DFT results

Calculations on a polar Pca2_1 Hf0.5Zr0.5O2(001) slab between the Ti faces of two TiN(111) electrodes shorted together (8 cation planes thick, ordered alloy, rock-salt TiN strained to fit the film, abrupt single-domain model, polarization counted from cubic fluorite, with 1 O added for each outermost cation at its top interface, polarized away from the top interface, at the interface that the polarization points toward) with r2SCAN+rVV10 (remark: not checked against measurements; the film became distorted at an interface; the film reconstructed here) yield an areal density of contacts between zirconium in the film and titanium in the electrode of 13.9 per nm², a length of the shortest contact between zirconium in the film and titanium in the electrode of 2.89 angstrom and an avg. contact length, film Zr to electrode Ti of 3.37 angstrom.